Calculated properties

r2SCAN run on calcium orthostannate in Pbam, No. 55 (remark: doubtful) finished: harmonic mean of the directional hole effective masses = 3.901 m₀
rev-vdW-DF2 run on Sn₂HfPbO₆ in R3, No. 146 finished: formation energy per atom = -1.91 eV per atom
HSE06 run on Cd5Zn2Se7 in R3m finished: theoretical energy gap = 1.59 eV
PET-OMat-S (machine-learned potential) run on Al₃NiS₆ in R3̄, No. 148 finished: modulus of rigidity (Hill average) = 34.13 GPa, E_Hill = 86.29 GPa, elastic constant C11 = 144.2 GPa, elastic constant C12 = 36.43 GPa, elastic constant C13 = 25.58 GPa, elastic constant C33 = 97.27 GPa
SevenNet-l3i5 (machine-learned potential) run on Sc2CoSiGe in C2/m finished: V/N = 16.6 Å^3/atom
MACE-MPA-0+D3(BJ) (machine-learned potential) run on Zr2SOH2Br2 in Pm finished: V/N = 16.9 Å^3/atom
PBEsol run on Y₄Ru₄Ga in C2/m, No. 12, at the lattice parameters of Y₄Co₄Ga finished: electronic DOS in a window of about ±0.2 eV centered on the Fermi energy = 0.956 states/eV per atom, modulus of rigidity (Hill average) = 41.52 GPa, E_Hill = 113.7 GPa, isotropic Poisson ratio (VRH) = 0.369, aggregate compressional wave velocity VP = 4.886 km s⁻¹, aggregate shear-wave velocity VS = 2.228 km s⁻¹
rev-vdW-DF2 run on CaPS₃ in R3̄, No. 148 finished: harmonic mean of the directional hole effective masses = 1.428 m₀